formula & symmetry & system & theory & remark & result \\
\hline
zincblende aluminum nitride (110) & - & t$_{film}$ = 9.3 Å & DFT-PBE & doubtful: it includes the strain energy of another functional's geometry & surface energy per unit area 2.28 J m⁻² \\
Al$_2$NP & R-3m, #166 & neutral Al vacancy, cell size N$_{atoms}$ = 28 & DFT-PBE & - & density of states N(E) averaged over approximately E$_F$ ± 0.4 eV 0.141 states/eV per atom \\